{"compound": "PtPd3P", "space_group": "C2/m, monoclinic", "method": "DFT-r2SCAN", "mean bond length at the P site for 8-fold coordination [angstrom]": 2.407}